Calculated properties

CdTe (F-43m), Cu interstitial at the Te-core 30° Shockley partial dislocation, Burgers vector 1/6⟨112⟩, line along ⟨110⟩, glide plane (111), lowest core structure found, one defect per 18.5 Å of line
functional: HSE06 on r²SCAN geometries
remark: the same calculation in r2SCAN missed its lab check in Si; includes the potential of a charged line, which depends on the cell
defect–dislocation binding energy for q = +1, positive for attraction: 1.23 eV

HfSiO4 (I41/amd), vacancy–aluminum complex (V(O)–Al(Si)), charge 0, spin 1/2, about Cs symmetry, nucleus: O with 1 Al at 1.72 Å and 2 Hf at 2.04 to 2.20 Å, 1.72 Å from the atom with the most spin, mean of 2 alike
functional: r²SCAN on HSE06 geometries
oxygen-17 quadrupole coupling constant (QCC): 1.44 MHz
Voronoi atomic spin population ρ: 0.023 electrons